Calculations on the reaction O-SiMe2(NMe2)* + H2 → O-SiHMe2* + HNMe2 (co-reactant's ligand exchange; following O-H* + SiMe2(NMe2)2 → O-SiMe2(NMe2)* + HNMe2; the grafted Si is bonded to one O of the surface) on α-cristobalite SiO2(101) surface with a single-silanol density of 4.9 nm⁻² (cell cross-section 1.63 nm² parallel to the surface) with transition-state theory on r2SCAN+rVV10 (remark: this method missed its lab check on barriers) yield a log10 of the rate of crossing the barrier in s⁻¹ (from the gas at 1 Torr, per free site, 100 °C) of -24.3, a log10 of the rate of crossing the barrier in s⁻¹ (from the gas at 1 Torr, per free site, 200 °C) of -18.4, a log10 of the rate of crossing the barrier in s⁻¹ (from the gas at 1 Torr, per free site, 300 °C) of -14.6 and a log10 of the rate of crossing the barrier in s⁻¹ (from the gas at 1 Torr, per free site, 400 °C) of -11.9.